DFT results

| Formula | Symmetry | System | Theory | Volume [Å³/atom] |
|---|---|---|---|---|
| CdMgO6Sn4 | Pm | (001)-plane biaxial strain: -1% | rev-vdW-DF2 | 17.9 |
| GaN6ScY4 | C2/m | - | PET-OMat-S (machine-learned potential) | 13.6 |
| Hf8Ta | I4/mmm | - | r2SCAN meta-GGA | 21.8 |
| Ge3S2Te4 | P3m1 | at 4 GPa | DFT-LDA | 22.2 |
| Li7O6Ta | R3 | - | DFT (PBEsol) | 9.1 |
| Mo2Ir3Co3 | Pm | +1.5% uniaxial strain along [100] | DFT (PBEsol) | 12.9 |
| In5PAs4 | Imm2 | - | DFT (PBEsol) | 27.7 |
| AlFeNi2 | Fm-3m | - | PET-OMat-S (machine-learned potential) | 11.8 |
| In3Al2P3As2 | R3m | at 2 GPa | PET-OMat-S (machine-learned potential) | 24.5 |
| Ag2In5 | C2/m | - | HSE06 hybrid DFT | 23.4 |
| ordered Hf0.5Ti2.5C2 | P3m1 | - | GFN1-xTB (tight binding) | 12.7 |
| Ca6O7STa | F-43m | - | CHGNet 0.3.0 (machine-learned potential) | 16.6 |
| CrPRu | Pnma | (001)-plane biaxial strain: +0.8% | r2SCAN meta-GGA | 13.5 |
| Rn | Im-3m | - | BEEF-vdW | 81.1 |
| TaPt4Al5 | P4/mmm | - | r2SCAN meta-GGA | 14.8 |
| AgCu4NiSn2 | Pm | (010)-plane biaxial strain: +1% | r2SCAN meta-GGA | 14.8 |